First-principles data

With DD-r2SCAN, we obtain for a vacancy of O next to a vacancy of Si in α-quartz SiO2 in P3221 (net spin 1 μB at charge -1 and 0 μB at charge -2) (remark: it has rearranged away from the named sites; the carrier changes its orbital on the way; such barriers missed their lab check, and real ones can be far lower) a classical capture barrier from the configuration-coordinate curves (electron capture at charge -1) of 1.77 eV and a Marcus capture barrier (electron capture at charge -1) of 1.68 eV.
With HSE06, we obtain for Al(Si) in hafnium silicate (HfSiO4) in I4_1/amd, tetragonal (net spin 1 μB at charge 0 and 0 μB at charge -1) (remark: the same atoms are lower as another defect; the carrier changes its orbital on the way; from an extrapolated curve; such barriers missed their lab check, and real ones can be far lower) a classical capture barrier from the configuration-coordinate curves (hole capture at charge -1) of 0.04 eV and a Marcus capture barrier (hole capture at charge -1) of 0.06 eV.
Calculations on Li(Zn) in IGZO (InGaZnO4) in P2/m, monoclinic (with its cations ordered, net spin 1 μB at charge 0 and 0 μB at charge -1) with HISS (remark: such barriers missed their lab check, and real ones can be far lower) yield a classical capture barrier from the configuration-coordinate curves (electron capture at charge 0) of 0.44 eV.
Calculations on the Vac(Si)–Te(Si) complex in silicon-I (net spin 1 μB at charge +1 and 2 μB at charge 0) with HSE06 (remark: the spin is unsure; the carrier changes its orbital on the way; from an extrapolated curve; such barriers missed their lab check, and real ones can be far lower) yield a classical capture barrier from the configuration-coordinate curves (electron capture at charge +1) of 0.22 eV and a classical capture barrier from the configuration-coordinate curves (hole capture at charge 0) of 0.11 eV.
Calculations on Te on O's site in monoclinic HfO2 in P21/c (on the O site with 3 Hf neighbours at a mean 2.08 Å, net spin 1 μB at charge +3 and 0 μB at charge +2, in a metastable form at charge +3) with HISS (remark: it has rearranged away from the named sites; one charge is never the lowest (negative U); such barriers missed their lab check, and real ones can be far lower) yield a classical capture barrier from the configuration-coordinate curves (electron capture at charge +3) of 2.36 eV and a Marcus capture barrier (electron capture at charge +3) of 2.30 eV.
With HISS, we obtain for Ag on Ti's site in rutile TiO2 in P42/mnm (net spin 1 μB at charge 0 and 0 μB at charge -1, in a metastable form at charge 0) (remark: the spin is unsure; depends on the cell's size; from an extrapolated curve; such barriers missed their lab check, and real ones can be far lower) a classical capture barrier from the configuration-coordinate curves (electron capture at charge 0) of 1.24 eV.
With r2SCAN, we obtain for Vac(O) in hexagonal lanthanum oxide in P-3m1, trigonal (on the O site with 4 La neighbours at a mean 2.39 Å, net spin 1 μB at charge -1 and 2 μB at charge -2, in a metastable form at charge -1) (remark: one charge is never the lowest (negative U); the spin is unsure; a real capture probably passes through an excited state; such barriers missed their lab check, and real ones can be far lower) a classical capture barrier from the configuration-coordinate curves (electron capture at charge -1) of 0.08 eV.
Calculations on W(i) in hexagonal gallium nitride (net spin 0 μB at charge +4 and 1 μB at charge +3, in a metastable form at charge +4) with DD-r2SCAN (remark: such barriers missed their lab check, and real ones can be far lower) yield a classical capture barrier from the configuration-coordinate curves (electron capture at charge +4) of 2.40 eV, a Marcus capture barrier (electron capture at charge +4) of 1.41 eV, a classical capture barrier from the configuration-coordinate curves (hole capture at charge +3) of 0.08 eV and a Marcus capture barrier (hole capture at charge +3) of 0.05 eV.
With r2SCAN, we obtain for Vac(Si) in β-silicon nitride (net spin 2 μB at charge 0 and 1 μB at charge -1) (remark: from an extrapolated curve; such barriers missed their lab check, and real ones can be far lower) a classical capture barrier from the configuration-coordinate curves (hole capture at charge -1) of 0.00 eV and a Marcus capture barrier (hole capture at charge -1) of 0.00 eV.
With DD-r2SCAN, we obtain for Vac(O) in HZO (HfZrO4) in Pc, monoclinic (on the O site with 2 Hf + 1 Zr neighbours at a mean 2.11 Å, net spin 0 μB at charge +2 and 1 μB at charge +1) (remark: from an extrapolated curve; such barriers missed their lab check, and real ones can be far lower) a classical capture barrier from the configuration-coordinate curves (electron capture at charge +2) of 0.28 eV.
With HSE06, we obtain for Ir(In) in zincblende indium phosphide in F-43m, cubic (net spin 2 μB at charge 0 and 3 μB at charge -1) (remark: the spin is unsure; such barriers missed their lab check, and real ones can be far lower) a classical capture barrier from the configuration-coordinate curves (electron capture at charge 0) of 0.03 eV, a Marcus capture barrier (electron capture at charge 0) of 0.03 eV and a Marcus capture barrier (hole capture at charge -1) of 1.05 eV.
Calculations on Te(O) in monoclinic zirconia in P2_1/c, monoclinic (on the O site with 3 Zr neighbours at a mean 2.09 Å, net spin 1 μB at charge +1 and 0 μB at charge 0) with r2SCAN (remark: it has rearranged away from the named sites; one charge is never the lowest (negative U); the host also self-traps holes; from an extrapolated curve; such barriers missed their lab check, and real ones can be far lower) yield a classical capture barrier from the configuration-coordinate curves (hole capture at charge 0) of 0.49 eV.